First-principles data

With PBE, we obtain for rhombohedral Zr₃BeC₃ in R3m (wavelength: 633, thickness: 10) a least plasma energy over polarisations of 3.27 eV, a reflectance at 633 nm of 48 %, a plasmonic quality −ε1/ε2 at 633 nm of 0.00, a lightness L* of 72, a redness a* of 5 and a yellowness b* of 2.

Calculations on orthorhombic YbBi₂ in Cmcm with PBEsol yield a ratio of the highest to the lowest resistivity by direction of 3.85, a phonon-limited resistivity at 300 K along the best direction of 15.09 μΩ cm and a resistivity at 300 K of a square wire 8 nm wide of 29.5 μΩ cm.

With r2SCAN, we obtain for orthorhombic YCoC₂ in Amm2 a spin polarisation of the current, negative for the minority spin of 0.0 %.

With r2SCAN, we obtain for wurtz-stannite Li₂CdSiS₄ (remark: without LO-TO splitting) a highest zone-center phonon of 540 cm⁻¹.